Calculated properties

monoclinic Lu2MnHf2N5 in C2/m, monoclinic / r²SCAN / shear modulus 149 GPa / Young's modulus 363 GPa
monoclinic Cu9O8(O2) in P21/c, monoclinic, (100) face / r2SCAN+U+rVV10 / ionization energy 8.25 eV